First-principles data

When a 2D sheet of ZrSn2PtSe8 (P2/m) (1 layer) is calculated with DFT (PBEsol) (remark: doubtful: it includes the strain energy of another functional's geometry), the formation energy is -0.5 eV/atom.

We ran optB86b-vdW on a (100) slab of NiSi2P3 (Imm2) (10.5 Å film) and found that its density of states within about 0.2 eV of the Fermi level is 0.447 states/eV per atom.

When a neutral Se vacancy defect (VSe) in a sheet of Ge2SSe (32-atom cell) is calculated with HSE06@PBE, the computed widest gap near the Fermi level is 1.322 eV and the computed gap between filled and empty levels is 1.322 eV.

We ran PET-OMAD-S (machine-learned potential) on the (100) surface of VCoSi (Pnma) (6.0 Å film) and found that its surface energy is 3.4 J/m2.

When a (11-20) slab of InGaAsBi (R3m) (8.8 Å film) is calculated with HSE06+D4, the computed band gap is 1.1 eV.

When a neutral Mn vacancy defect (VMn) in C1b MnPtSb (24-atom cell, from the pure elements) is calculated with PET-OMat-S (machine-learned potential), the formation energy is 0.8 eV.

We ran CHGNet 0.3.0 (machine-learned potential) on a (110) slab of L10 NiFe (P4/mmm) (8.9 Å film) and found that its surface energy is 1.4 J/m2.

We ran DFT (PBE) on Cr substituting for Mo in WMoSe4 (P-6m2) (1 in 4) (remark: doubtful: it includes the strain energy of another functional's geometry) and found that its substitution energy is 0.9 eV.